Computed values

Q: What does r2SCAN+SOC give for AuAg₄ [I4/m, tetragonal]?
A: The E_form is -0.05 eV/atom.

Q: What does BLYP give for TlSiP [R3m, rhombohedral]?
A: The E_form is 0.19 eV/atom.

Task: estimate the LDA result for Fe3Si [Fm-3m] (remark: doubtful: it includes the strain energy of another functional's geometry).
Answer: E_form -0.35 eV/atom
Experimentally, it has a formation enthalpy of -93.8 kJ/mol (298 K).

Task: estimate the HSE06 result for Sc₃Au₂Ag [P4/mmm, tetragonal] (remark: doubtful: it includes the strain energy of another functional's geometry).
Answer: E_form -0.67 eV/atom

Q: What does r2SCAN give for Li₂SnTe₃ [Imm2, orthorhombic]?
A: The E_form is -0.70 eV/atom.

Q: What does HSE06 give for ScTiZr6 [P-6m2] (remark: doubtful: it includes the strain energy of another functional's geometry)?
A: The E_form is 0.00 eV/atom.

Q: What does MS2 give for FePtAuCu [I4̄m2, tetragonal]?
A: The E_form is -0.10 eV/atom.

Q: What does mBEEF give for HfZr2PtSe8 [P1] (remark: doubtful: it includes the strain energy of another functional's geometry)?
A: The E_form is -1.11 eV/atom.

Task: estimate the MS1 result for CaPbY₄O₈ [F4̄3m, cubic].
Answer: E_form -3.22 eV/atom

Task: estimate the PBEsol result for Sc₃Pt [Cmcm, orthorhombic].
Answer: E_form -0.66 eV/atom

Q: What does SevenNet-0 (machine-learned potential) give for Nb2Mo2CN2 [Imm2]?
A: The E_form is -0.56 eV/atom.

Q: What does LDA give for FeCoSe [P3̄m1, trigonal]?
A: The E_form is -0.05 eV/atom.

Task: estimate the SCAN result for KTlCdHfS4 [I222] (remark: doubtful: it includes the strain energy of another functional's geometry).
Answer: E_form -1.19 eV/atom

Q: What does PET-MAD-S 1.6+D3(BJ) (machine-learned potential) give for C₅H₃Br₂N [Fmm2, orthorhombic]?
A: The E_form is -0.03 eV/atom.

Task: estimate the LDA result for In3BN2As2 [Pmm2] (remark: doubtful: it includes the strain energy of another functional's geometry).
Answer: E_form 0.15 eV/atom

Q: What does r2SCAN give for CsMnFeO₆ [P3̄1m, trigonal] (remark: not the ground state)?
A: The E_form is -1.33 eV/atom.

Q: What does LDA give for InAl3P3Sb [Pmm2]?
A: The E_form is -0.36 eV/atom.

Q: What does PBEsol give for CuCoNiSn2 [P3m1]?
A: The E_form is -0.03 eV/atom.

Task: estimate the PET-OMat-S (machine-learned potential) result for Mg₄PtRh [Cmmm, orthorhombic].
Answer: E_form -0.52 eV/atom

Q: What does PET-OMAD-S (machine-learned potential) give for C₂₆H₁₂Cl₄GaSe₁₄ [P2₁/m, monoclinic] (remark: doubtful: it includes the strain energy of another functional's geometry)?
A: The E_form is 0.16 eV/atom.

Task: estimate the PET-OMat-S (machine-learned potential) result for Ag2CuSn [P3m1].
Answer: E_form 0.14 eV/atom

Q: What does PBEsol give for Hf₅Os₄Co [P4/mmm, tetragonal]?
A: The E_form is -0.59 eV/atom.

Q: What does HSE06 give for Ti2W2Co2NiPt [Cmmm] (remark: doubtful: it includes the strain energy of another functional's geometry)?
A: The E_form is 0.00 eV/atom.

Q: What does PET-OMat-S (machine-learned potential) give for ordered CaTe₀.₇₅S₀.₂₅ [Pm3̄m, cubic]?
A: The E_form is -1.70 eV/atom.